Calculations on Ba2PbS3 (P-3m1, no. 164) with PET-OMAD-S (machine-learned potential) yield a C44 of 36.03 GPa, a Hill-averaged Poisson ratio of 0.285, a polycrystalline P-wave velocity of 3.845 km s⁻¹, a polycrystalline transverse sound velocity of 2.109 km s⁻¹ and a Debye characteristic temperature from elastic data of 225.6 K.

Calculations on CsMnCoCl6 (P312) with MACE-MPA-0 (machine-learned potential) yield a C44 of 5.17 GPa, a Hill-averaged Poisson ratio of 0.320, a polycrystalline P-wave velocity of 3.055 km s⁻¹, a polycrystalline transverse sound velocity of 1.573 km s⁻¹ and a Debye characteristic temperature from elastic data of 166.4 K.